{"formula": "alpha-Al2O3", "sg": "R-3c", "case": "Ta on Al's site, charge +1, spin 1/2, about C1 symmetry, nucleus: Al with 6 O at 1.85 to 1.98 Å, 3.59 Å from the atom with the most spin", "xc": "PBEsol on HSE06 geometries", "quadrupole coupling eQVzz/h of ²⁷Al [MHz]": 1.66, "net spin on the atom (in its Voronoi cell) [electrons]": 0.005}
{"formula": "O_i near the Al2O3/4H-SiC(0001) interface", "case": "0.4 Å into the amorphous Al2O3 from interface 2, the C face, (000-1), of 4H-SiC against Al2O3, bonded to 1 C + 2 Si at charge +2, bonded to 1 Al + 1 C at charge -2", "xc": "hybrid DFT (HSE06)", "remark": "one site in one model; its depth differs with its charge", "net spin moment (charge state +2) [μB]": 0.00, "length of the O atom's shortest bond, to C (charge state +2) [Å]": 1.349, "intrinsic atomic orbital (IAO) charge of the O atom (charge state +2) [e]": -0.54}